DFT results

amorphous InGaZnO4, defect-free / LAK ΔSCF on r2SCAN geometries (remark: such values missed their lab check; a learned potential made the glass) / change in the mean binding-energy difference O 1s less In 3d (relative to crystalline In2O3, highest of 8 quenched samples) 0.26 eV / scatter (1σ) of the change in the mean binding-energy difference O 1s less In 3d (over 8 quenched samples) 0.08 eV / change in the mean binding-energy difference O 1s less Zn 2p (relative to crystalline ZnO, mean over 8 quenched samples) -0.33 eV / change in the mean binding-energy difference O 1s less Zn 2p (relative to crystalline ZnO, lowest of 8 quenched samples) -0.51 eV / change in the mean binding-energy difference O 1s less Zn 2p (relative to crystalline ZnO, highest of 8 quenched samples) -0.23 eV / scatter (1σ) of the change in the mean binding-energy difference O 1s less Zn 2p (over 8 quenched samples) 0.1 eV
Ru in P63/mmc, Ti migration by the vacancy mechanism, on Ru's site, paired with a vacancy of Ru / RPBE on r2SCAN geometries (remark: the same calculation in r2SCAN missed its lab check on differences between solutes) / activation energy of diffusion with equilibrium vacancies 4.66 eV / activation energy of diffusion at a fixed vacancy concentration 2.01 eV
α-quartz SiO2 in P3221, B on Si's site next to interstitial Cu, charge +1, spin 1/2, about C1 symmetry, nucleus: O with 1 B at 1.54 Å, 1 Si at 1.66 Å and 1 Cu at 2.00 Å, 2.0 Å from the atom with the most spin / PBEsol on HSE06 geometries / isotropic ¹⁷O hyperfine coupling a -48.8 MHz / axial ¹⁷O hyperfine coupling b (A∥ = a + 2b) -16.9 MHz / quadrupole coupling eQVzz/h of ¹⁷O 6.71 MHz / net spin on the atom (in its Voronoi cell) 0.099 electrons
Si(001)(2×1)-Cl, band of the umbrella of GeH3 bonded to Ge (one mode per cell) at the reacting site after the step GeH4(g) + Cl* → GeH3* + HCl(g) (at a surface Ge atom next to Si), 2.4 nm² cell / PBEsol (remark: the product may have lower forms) / harmonic wavenumber 707 cm-1
monoclinic hafnium oxide, aluminum incorporated on the hafnium sublattice next to nitrogen incorporated on the oxygen sublattice, charge +1, spin 1/2, on the O site with 3 Hf at a mean 2.08 Å, about C1 symmetry, nucleus: Al with 4 O at 1.86 to 1.89 Å and 1 N at 1.88 Å, part of the defect, 1.88 Å from the atom with the most spin / DD-PBE0 on HSE06 geometries (remark: this charge is never the stable one; the isotropic part lacks core polarization) / isotropic ²⁷Al hyperfine coupling a -28.4 MHz / axial ²⁷Al hyperfine coupling b (A∥ = a + 2b) 1.22 MHz
amorphous oxide with a metal composition of In:Ga:Zn = 4:1:1, H atom (of a hydroxyl; nearest O at 1.009 and 1.64 Å; its O has Zn at 2.08 Å (which has 4 O), In at 2.17 Å (5 O), In at 2.31 Å (5 O)) at interstitial H (charge +1; as a hydroxyl; nearest metals Zn at 2.4 Å, In at 2.5 Å, In at 2.6 Å, In at 2.7 Å and In at 2.7 Å) / LAK on r2SCAN geometries (remark: such values missed their lab check, which had only other elements; a learned potential made the glass) / quadrupole coupling C_Q of ²H 0.167 MHz / field-gradient asymmetry η 0.05
CH₂CCHCCH/Mo(110) / detailed balance with unit sticking on optB88-vdW//rev-vdW-DF2 (remark: the same calculation in rev-vdW-DF2 missed its lab check on binding energies) / log10 of the desorption rate constant in s⁻¹ (200 °C) -40.7 / log10 of the desorption rate constant in s⁻¹ (300 °C) -30.0 / log10 of the desorption rate constant in s⁻¹ (400 °C) -22.6
wurtzite-structure AlN with 4.17% of its cation sites occupied by B, (0001) film at +1% biaxial strain, one quasi-random Al46B2N48 cell / r2SCAN+rVV10 (remark: not checked against measurements) / lattice constant a 3.113 Å / lattice constant c 4.911 Å